First-principles data

the reaction Si3H8* → SiH3SiH2* + SiH3* on Si-terminated MnP-type RhSi(011) (axes b < a < c) precovered with 10.1 F per nm², 1.58 nm² cell; r²SCAN+rVV10//rev-vdW-DF2 (remark: the same calculation in rev-vdW-DF2 missed its lab check on clean surfaces' barriers; the layer has a lower arrangement that the search missed; the surface itself rearranges; counts from the reactant's rearranged layer; the top may be too high, as its layer is in a higher form than the reactant's; may include a further rebuilding of the surface; only an estimate, as no saddle converged; it binds differently on the clean surface; the clean surface's value is doubtful); E<sub>TS</sub>(covered) − E<sub>TS</sub>(clean), both relative to the gas phase: 0.80 eV
aqueous process yielding P(O)(OH)<sub>2</sub>(OHf(OH)(OSiH<sub>3</sub>)<sub>2</sub>) + SiH<sub>3</sub>(OH) from H<sub>3</sub>PO<sub>4</sub> + Hf(OH)(OSiH<sub>3</sub>)<sub>3</sub>, non-ionized species at 1 mol·L⁻¹ in pure water, solvent not modeled explicitly; ωB97M-V/SMD//B3LYP-D4 (remark: checked against only a few measurements); G(products) − G(reactants) at 25 °C: -4.2 kJ/mol; electronic energy change of the reaction: -14.5 kJ/mol
α-cristobalite SiO2(101) with 4.9 single silanols per nm², reaction O-SiH2I* + H2O → O-SiH2(OH)* + HI (co-reactant's ligand exchange; following O-H* + SiH2I2 → O-SiH2I* + HI; the grafted Si is bonded to one O of the surface), 1.63 nm² cell; transition-state theory on RPBE//r²SCAN+rVV10 (remark: r2SCAN+rVV10 missed its lab check on barriers); base-10 logarithm of the rate constant (s⁻¹) at 300 °C, with the adsorbed state as the initial state: 5.2; base-10 logarithm of the rate constant (s⁻¹) at 400 °C, with the adsorbed state as the initial state: 6.1
PH<sub>3</sub> adsorbed on the Si-terminated (10-11) surface of hexagonal MoSi<sub>2</sub>; RPBE//rev-vdW-DF2 (remark: the same calculation in rev-vdW-DF2 missed its lab check); adsorption energy ΔE<sub>ads</sub> (exothermic negative): -0.44 eV
cubic ordered In<sub>0.25</sub>Al<sub>0.75</sub>As (P-43m), point defect Pt<sub>Al</sub>, alloy with ordered site occupancies; DD-RSH-CAM; ZPL energy for electron capture by the 0 charge state: 1.24 eV; structural relaxation energy after a defect of charge 0 captures an electron: 0.17 eV; avg. phonon energy (e⁻ capture at q = 0): 25 meV; S (Huang–Rhys, lower bound) for e⁻ capture at q = 0: 7.0; classical nonradiative multiphonon (NMP) barrier for electron capture in charge state 0: 1.64 eV; emission peak energy for radiative electron capture in charge state 0: 1.07 eV
a-GaZnO (Ga:Zn = 1:2), Zn atom (bonded to 4 O; 3.38 Å from the defect) (the lower in coupling of 2 such) at an O vacancy holding one H (charge +1; as H on metal; the missing O was bonded to 1 Ga and 2 Zn; nearest metals Ga at 1.8 Å, Zn at 1.9 Å, Zn at 2.4 Å, Zn at 3.3 Å and Zn at 3.4 Å); r2SCAN (remark: such values missed their lab check; a learned potential made the glass); ⁶⁷Zn NMR quadrupolar coupling parameter C_Q: -16.7 MHz; electric field gradient asymmetry parameter: 0.80
Si<sub>0.5</sub>Ge<sub>0.5</sub>(100) with OH and H coadsorbed at the Si and Ge sites, respectively, of every dimer, on alternate sides of the row, surface Si atom (bonded to O and 2 Ge, and to F of the adsorbate; 0.7 Å below the adsorbate-free surface's top heavy atom) beside reacted SF6 (split into F4S (with no bond to the surface) and 2 × F (on Si)), surface coverage 0.82 nm⁻²; r²SCAN ΔSCF on r²SCAN+rVV10 geometries (remark: its lab check passed, but had no case like this; one random arrangement of the alloy; other products may be lower); Si 2p3/2 binding energy (referenced to the vacuum level of the adsorbate-free surface, calibrated to one measured line): 105.72 eV; E<sub>B</sub>(Si 2p3/2) − E<sub>B</sub>(substrate Si 2p3/2): 2.08 eV; initial-state part of BE(Si 2p3/2) − BE(substrate Si 2p3/2): 1.34 eV; final-state (screening) contribution to the Si 2p3/2 binding energy shift from the substrate line: 0.74 eV
4H-SiC (P63mc), Ge on Si's site next to a vacancy of C, on the hexagonal site of Si and the quasi-cubic site of C, net spin 0 μB at charge +2 and 1 μB at charge +1; r2SCAN (remark: such energies were too low in their lab check); classical (Franck-Condon) emission energy for radiative electron capture at charge +2: 0.93 eV; vertical defect-to-conduction-band transition energy, initial charge +1: 1.97 eV; vertical emission energy for radiative hole capture at charge state +1: 0.64 eV; vertical optical transition energy for hole ionization at q = +2: 1.68 eV
bilayer of SnSSe (S-Sn-Se from the bottom) on ZrS<sub>2</sub> in AbC CaB stacking, site letters run upward, cations lowercase and anions uppercase, layers constrained to equal in-plane lattice constants; optB86b-vdW (remark: not checked against measurements; sensitive to the choice of valence shells); stacking energy relative to AbC AbC: 81.62 meV per unit cell; vertical separation between the closest atomic planes of neighboring layers: 3.543 Å
bilayer WSSe at the midpoint between AbA/BcB and AbA/CaC stacking (bottom layer Se-W-S, top layer S-W-Se, read upward), under -2% biaxial strain, stacking listed bottom to top, anions in uppercase; HSE06-D3(BJ) on r²SCAN+rVV10 geometries (remark: not checked against measurements; sensitive to the layer spacing, which this method didn't relax); ΔE relative to AbA BcB stacking: 26.03 meV per unit cell
diamond (carbon), S<sub>C</sub>–Be<sub>C</sub> pair, charge -1, spin 1/2, about Cs symmetry, nucleus: C with 4 C at 1.51 to 1.56 Å, 2.96 Å from the atom with the most spin, mean of 2 alike; PBEsol on HSE06 geometries; carbon-13 contact hyperfine coupling: 33.0 MHz; ¹³C anisotropic hyperfine parameter b (A∥ = a + 2b): 0.66 MHz; N↑ − N↓ in the atom's Voronoi cell: 0.008 electrons
cubic ruthenium metal (Ru) (Fm-3m), relaxed [100] tensile loading at a fixed hydrostatic pressure of 4 GPa, with the pressurized crystal as the stress and strain reference; r2SCAN (remark: past the first instability in r2SCAN); shortest Ru–Ru bond length at peak stress among bonds present in the unstrained crystal: 2.53 Å; largest separation of initially neighboring ruthenium atoms at the highest stress reached: 2.92 Å
breaking of the Si-Si bond by HF in aqueous solution (SiGe modeled as the cluster Si(OH)<sub>3</sub>-Si(SiH<sub>3</sub>)(GeH<sub>3</sub>)<sub>2</sub>), 3 additional explicit H₂O, etchant at 1 mol L⁻¹, associative reaction path; r²SCAN-D4/SMD//B3LYP-D4 (remark: this method missed its lab check; in ωB97M-V/SMD it lies below a neighboring minimum, so is no barrier from that side); ΔG(TS3, H transfer) vs. separated reactants at 25 °C: 19.8 kJ/mol
gas-phase ligand exchange between Cu(acac)2 and Al(C<sub>2</sub>H<sub>5</sub>)<sub>3</sub> to give Cu(C<sub>2</sub>H<sub>5</sub>)(acac) and Al(C<sub>2</sub>H<sub>5</sub>)<sub>2</sub>(acac), acac: acetylacetonate; ωB97X-D3(BJ); transition-state entropy at 298 K and 1 bar (relative to the separated reactants, doublet path, step 1 of 2): -223.8 J/(mol K); zero-point contribution to the transition-state enthalpy (relative to the separated reactants, doublet path, step 1 of 2): 8.0 kJ/mol
clean NiAl(110) surface, W atom (bonded to O and 4 Cl, and to Ni of the surface) of intact adsorbed WOCl4, surface coverage 1.08 nm⁻²; RPBE ΔSCF on r²SCAN+rVV10 geometries (remark: not checked against measurements; partly dissociated, with a bond stretched by over 18%; less sure for a transition metal in a compound); W 4f7/2 CLS after adding the surface's pre-adsorption work function (ref. W bonded to O and 4 Cl in WOCl<sub>4</sub> gas): -5.04 eV
amorphous indium gallium zinc oxide with an atomic ratio of In:Ga:Zn = 5:1:3, O atom (bonded to 3 In and 1 Zn; 2.84 Å from the defect) at an O vacancy holding one H (charge +1; as H on metal; the missing O was bonded to 1 In, 1 Ga and 1 Zn; nearest metals Ga at 1.7 Å, Zn at 1.8 Å, In at 2.3 Å, Zn at 3.4 Å and In at 3.5 Å); r2SCAN (remark: such values missed their lab check; a learned potential made the glass; the sign means little, as η is near 1); nuclear quadrupole coupling constant C_Q of ¹⁷O: -2.18 MHz; electric field gradient asymmetry parameter: 0.93
Aurivillius-phase SBT (Cmc2<sub>1</sub>), point defect B<sub>O</sub>, 8b site, CN = 1 (Ta), d<sub>avg</sub> = 1.89 Å; r²SCAN with HSE06 band edges (remark: a charge may not be stable; a lower state may be missing); most positive stable charge: 5 e; minimum stable charge state: -3 e
Mg-segregated Cu(001)/TiN(001) coincidence interface, areal solute density 1/0.83 nm⁻², commensurate 13:9 surface cells, θ = 33.7°, ε(TiN) = 1.5%, 1.5%; r2SCAN (remark: this method missed its lab check; an idealized interface, with no sites tried inside the TiN); Rice-Wang strengthening energy per solute atom (positive = strengthening, negative = embrittling), solute remaining on the TiN surface: 1.79 eV; ΔW<sub>sep</sub>/A, solute on the TiN fracture surface: 0.35 J/m^2
cubic metallic rhodium (Rh) (Fm-3m), cleavage through a sheet of interstitial O in the (111) plane, 4.0 O atoms/nm² (1 per 4 primitive surface cells), charge-neutral supercell, cleaved between atomic layers 2.19 Å apart; r2SCAN (remark: r2SCAN probably overstates the clean faces' magnetism); largest site magnetic moment with the two halves pulled rigidly apart by 1.4 Å: 0.60 μ_B; largest site magnetic moment with the two halves pulled rigidly apart by 2.2 Å: 0.65 μ_B; largest site magnetic moment with the two halves moved rigidly far apart: 0.66 μ_B
Ge(110) with a single hydrogen atom chemisorbed on each first-layer germanium atom, etch step (*Ge)(*GeH)GeF2 + HCl(g) → (*GeH)GeClF2 + *GeH (HCl breaking the Ge-Ge back bond; once the site has reacted with 1 HF), supercell cross-section 1.36 nm²; r²SCAN+rVV10; ZPE correction to the activation energy from the adsorbed state: -0.07 eV; zero-point correction to the barrier measured from the separated reactants: -0.03 eV; ΔE<sub>ZPE</sub> of adsorption into the pre-reaction state: 0.04 eV; ZPE correction to the reaction energy (separated reactants → product): 0.05 eV
bare β-Si3N4(0001), N atom (bonded to 2 C and Zr, and to Si of the surface; one of 3 alike) of intact adsorbed Zr(NEtMe)4, coverage 0.67 per nm²; r²SCAN ΔSCF on r²SCAN+rVV10 geometries (remark: not checked against measurements; the surface is metastable, as it has a lower form; partly dissociated, with a bond stretched by over 18%); N 1s binding energy minus that of N bonded to 2 C and Zr in gas-phase Zr(NEtMe)4: 1.86 eV; initial-state part of the N 1s shift (relative to N bonded to 2 C and Zr in gaseous Zr(NEtMe)4): 2.77 eV; final-state (screening) part of the N 1s shift (relative to N bonded to 2 C and Zr in gaseous Zr(NEtMe)4): -0.91 eV
reaction Al(CH3)2Cl* → Al(CH3)2* + Cl* on Al-terminated γ-TiAl(110) precovered with 7.3 Br per nm², cell cross-section 1.37 nm^2; harmonic transition-state theory on RPBE//rev-vdW-DF2 (remark: the layer has a lower arrangement that the search missed; the surface itself rearranges; may include a further rebuilding of the surface; any barrier to entering the layer is left out; may be too fast, as any rise to the separated fragments isn't counted); log10(s<sub>r</sub>) at 300 °C, with s<sub>r</sub> the reactive sticking coefficient without blocking by the layer: -9.2
the reaction cyclo[CCCHCHCHCH]* → CCHCHCHCHC* on Ir(100); optB88-vdW//rev-vdW-DF2 (remark: not checked against measurements); reaction energy relative to isolated adsorbed species, without coadsorbate interactions: 0.55 eV
hexagonal titanium (Ti) (P6<sub>3</sub>/mmc), Cl trapped at a vacancy, Cl adjacent to 5 Ti; RPBE on rescaled r²SCAN geometries (remark: not checked against measurements); ZPE-uncorrected E<sub>bind</sub>(Cl_i–vacancy) with attraction taken as positive: 1.12 eV; energy released when the vacancy captures an interstitial Cl atom (positive if exothermic, with r²SCAN zero-point correction): 1.14 eV
Pd2Si (P-62m), Cl migration by the interstitial mechanism, on the way Cl takes a site of Pd and pushes that atom out, in the slowest direction, nearly isotropic; PBEsol + harmonic transition-state theory on rescaled r²SCAN geometries and vibrations (remark: not checked against measurements; the whole cell distorts at a saddle, so it may depend much on the cell's size; the small cell strains the saddle, raising its energy; the barrier within one plane is at rougher settings; one hop wasn't confirmed by a DFT saddle, so a barrier may be higher; a lower path may have been missed); log10 of the diffusion coefficient in m²/s at 100 °C: -37.4; log10 of the diffusion coefficient in m²/s at 400 °C: -23.7; log10 of the diffusion coefficient in m²/s at 800 °C: -17.3; activation energy for diffusion from the Arrhenius slope at 400 °C: 2.28 eV; base-10 logarithm of the Arrhenius prefactor for diffusion in m²/s at 400 °C: -6.6
As solute at the Cu(111)∥bcc-Ta(110) CSL interface, interfacial solute density of one atom per 0.78 nm², 14:10 surface cells in coincidence at 10.2°, tantalum layer strained by 3.1% and -2.7%; r2SCAN (remark: not checked against measurements; an idealized interface, with no sites tried inside the Ta); solute segregation energy to the lowest-energy site from a substitutional site in bulk Cu (negative if bound): -0.64 eV
dissociative electron attachment to gas-phase HfCl<sub>4</sub>(AsH<sub>3</sub>) yielding Cl⁻ and HfCl<sub>3</sub>(AsH<sub>3</sub>); CCSD(T)//ωB97X-D3(BJ) (remark: not checked against measurements); thermochemical reaction threshold ΔE(0 K): 1.59 eV
La- and F-doped o-Hf<sub>0.5</sub>Zr<sub>0.5</sub>O<sub>2</sub> (Pca2₁), La on 12.5% of cation sites and F on 6.25% of anion sites, no applied stress, one SQS realization with cell contents Hf<sub>14</sub>Zr<sub>14</sub>La<sub>4</sub>O<sub>60</sub>F<sub>4</sub>; LDA (remark: not checked against measurements); arithmetic mean of the Voigt and Reuss bulk moduli: 213 GPa; polycrystalline shear modulus in the Hill approximation: 94 GPa
amorphous In-Ga-Zn oxide (In:Ga:Zn = 1:1:4), Zn atom (bonded to 4 O at 1.95 to 2.07 Å), defect-free, quenched sample 6; r2SCAN (remark: such values missed their lab check; a learned potential made the glass; the sign means little, as η is near 1); ⁶⁷Zn NMR quadrupolar coupling parameter C_Q: 12.6 MHz; electric field gradient asymmetry parameter: 0.94
conversion of S(O)<sub>2</sub>(OH)(OOH) and Si(OH)(GeH<sub>3</sub>)<sub>3</sub> to H<sub>2</sub>SO<sub>4</sub> and Si(OH)(GeH<sub>3</sub>)<sub>2</sub>(OGeH<sub>3</sub>) in an aqueous medium, non-ionized species at 1 mol·L⁻¹ in pure water, solvent not modeled explicitly; PBE0-D3(BJ)/SMD//B3LYP-D4 (remark: checked against only a few measurements); G(products) − G(reactants) at 25 °C: -445.3 kJ/mol
clean Cu<sub>2</sub>O(111) surface, reaction CuCl(TMEDA)* + H* (on O) → Cu vacancy holding 1 H + CuCl(TMEDA)(g) (TMEDA = tetramethylethylenediamine) at a top Cu atom (originally bonded to 1 O), 1.24 nm^2 surface supercell; r²SCAN+rVV10 (remark: not checked against measurements; another spin state is close in energy; its electronic state is in doubt); E<sub>des</sub>(etch product): 3.26 eV
bare W(110), surface W atom (bonded to H and 10 W, and to 2 C and Ru of the adsorbate; 0.3 Å above the adsorbate-free surface's top heavy atom) beside intact adsorbed RuCpEt(CO)2, coverage 0.88 per nm²; RPBE ΔSCF on r²SCAN+rVV10 geometries (remark: its lab check passed, but had no case like this); W 4f7/2 BE (vs. E<sub>F</sub>, one-point calibration to experiment): 31.67 eV; E<sub>B</sub>(W 4f7/2) − E<sub>B</sub>(substrate W 4f7/2): 0.28 eV